Computed values

We ran r2SCAN on Pd10Mn (001) (C2/m) (17.7 Å thick film) (remark: doubtful) and found that its surface energy γ is 1.82 J/m².
When Fe3Na3Se6H2O22 (P1) (closely spaced impurity pair) is calculated with PBEsol, the total spin moment m_s of the cell is 13 μ_B and the largest single-site spin moment (m_max) is 3.786 μ_B.
We ran HSE06 on As substituting for Nb (As_Nb) in A15 SnNb3 (1 of 24 replaced) and found that its DOS within ~0.4 eV of E_F is 0.678 states/eV per atom.
When Mo substituting for Si (site 1 of 3) in 6H-SiC (P63mc) (4.17% Mo) is calculated with LDA (remark: doubtful: the moment doesn't fit the electron count, so bands are partly filled on this k-mesh), the total spin moment m_s of the cell is 0.939 μ_B and the largest single-site spin moment (m_max) is 0.794 μ_B.
When In2Cu2SeS3 (C2) is calculated with PBE0-1/3, the V/N is 22.2 Å3/atom.
We ran PBEsol on a neutral Te vacancy (V_Te) (3-fold site) in a sheet of Sb2Te5 (simulation box of 35 atoms) and found that its thickness excluding van der Waals radii is 4.525 Å, its average outward relaxation of the first-neighbor shell around the defect is -0.032 Å and its maximum host-atom displacement is 0.480 Å.
When a neutral Cl vacancy (V_Cl) in Fr2HCl (R-3m) (simulation box of 28 atoms) is calculated with r2SCAN+D3(BJ)-ATM, the total spin moment m_s of the cell is 1 μ_B and the largest single-site spin moment (m_max) is 0.019 μ_B.
When ZnP2 (100) (Pna21) (4.6 Å thick film) is calculated with PBEsol, the valence band maximum below the vacuum level is 5.08 eV.
We ran r2SCAN on Ta substituting for vanadium (Ta_V) in RhIr6V (P4/mmm) (1 of 4 replaced) and found that its DOS within ~0.4 eV of E_F is 0.884 states/eV per atom.
We ran PBEsol on BiAg2Ca4SbS8 (C2/m) and found that its direction-averaged hole mass m_h (harmonic mean) is 0.493 m_0.
When FeTi4 (100) (I4/m) (7.1 Å thick film) is calculated with HSE06, the computed bandgap is 0.00 eV.
We ran r2SCAN on CoBaF6 (11-20) (R-3m) (10.9 Å thick film) and found that its surface energy γ is 0.27 J/m².
We ran PET-MAD-S 1.6 (machine-learned potential) on neutral antisite Hf on the Nb sublattice (Hf_Nb) in NbHf4N4 (I4/m) (36 atoms per supercell, pure elements as reference) and found that its formation energy is -0.63 eV.
We ran PET-OMat-S+D3(BJ) (machine-learned potential) on InKSbH (11-20) (R3m) (11.3 Å thick film) and found that its surface energy γ is 0.46 J/m².
When Cd4ZnSTe4 (R3m) is calculated with PBEsol, the C33 is 78.11 GPa, the C44 is 13.59 GPa, the Poisson's ratio (Hill) is 0.343, the polycrystalline longitudinal elastic wave velocity v_l is 3.418 km/s, the shear sound speed (polycrystalline) is 1.672 km/s and the Debye temperature (elastic) is 178.2 K.
We ran rVV10 on Sb substituting for Nb (Sb_Nb) in NbZr3Te8 (R-3m) (1 of 4 replaced) and found that its DOS within ~0.4 eV of E_F is 0.479 states/eV per atom.
When O substituting for N (O_N) (site 1 of 4) in ordered Sc0.125In0.875N (C2/m) (1 of 16 replaced) is calculated with PBEsol, the ΔE_sub is -2.42 eV.
We ran HSE06 on a neutral Te vacancy (V_Te) (site 3 of 3) in ordered PbSe0.375Te0.625 (Pmm2) (32 atoms per supercell, pure elements as reference) and found that its formation energy is 2.34 eV.
We ran PBEsol+DMFT on Ni substituting for Mo (Ni_Mo) in A15 PtMo3 (1 of 24 replaced) and found that its largest paramagnetic-state d-shell local moment at long times is 0.149 μ_B and its instantaneous d-shell moment (maximum over sites) is 1.796 μ_B.
When Mg substituting for In (Mg_In) (site 1 of 5) in In7AgBa2 (C222) (1 of 21 replaced) is calculated with r2SCAN+SOC, the DOS within ~0.4 eV of E_F is 0.373 states/eV per atom.
When a neutral Ca vacancy (V_Ca) in HfY2CaP4 (P2/m) (simulation box of 32 atoms) is calculated with rev-vdW-DF2, the DOS within ~0.4 eV of E_F is 0.303 states/eV per atom.
When Te substituting for I (next to 4 K and 2 Na) in K3Na2I5 (Immm) (1 in 15) is calculated with GW (G₀W₀@r2SCAN) (remark: doubtful), the computed largest gap near E_F is 2.611 eV.
When P substituting for Se (P_Se) (3-fold site) in Rh6LaSe8 (R-3) (1 of 16 replaced) is calculated with MACE-MPA-0 (machine-learned potential), the ΔE_sub is -0.26 eV.
We ran HSE06 on Bi2O2Se (I4/mmm) and found that its computed largest gap near E_F is 1.127 eV and its computed HOMO-LUMO energy gap ΔE_HL is 1.127 eV.
We ran PBEsol on Sn substituting for Pt (Sn_Pt) in FeSi-type AlPt (1 of 16 replaced) and found that its DOS within ~0.4 eV of E_F is 0.235 states/eV per atom.
We ran HSEsol on the (110) surface of BaCaZnAs2 (Cmc21) (4.2 Å film) and found that its electron affinity χ is 1.84 eV.
When a neutral Ta vacancy (Vac_Ta) (site 2 of 2) in VWTa2S8 (Pmm2) (simulation box of 24 atoms) is calculated with rVV10, the average outward relaxation of the first-neighbor shell around the defect is -0.071 Å and the maximum host-atom displacement is 0.509 Å.
When NiTiZr2 (110) (P4mm) (4.4 Å thick film) is calculated with r2SCAN, the DOS within ~0.2 eV of E_F is 1.081 states/eV per atom.
When Zn2Ge2SbP3 (C2) is calculated with HSE06, the direction-averaged hole mass m_h (harmonic mean) is 0.219 m_0 and the ΔH_mix relative to ZnGeP2 (I-42d) and ZnGeSb2 (I-42d) is 40.87 meV/atom.
When UCs2Br6 (111) (Fm-3m) (12.7 Å thick film) is calculated with MGGAC, the largest single-site spin moment (m_max) is 2.057 μ_B.
When ZnPtRhTi (100) (I-4m2) (4.0 Å thick film) is calculated with PBEsol, the surface energy γ is 2.27 J/m².
When Li substituting for Si (Li_Si) in A15 Mo3Si (Pm-3n) (1 of 8 replaced) is calculated with HSE06, the DOS within ~0.4 eV of E_F is 0.375 states/eV per atom.